RPBE on r2SCAN geometries gives vacancy-mediated migration of iron in ScAl in Pm-3m (on Al's site, paired with a vacancy of Al) a magnetic moment of Fe (at the transition state) of 1.70 μB.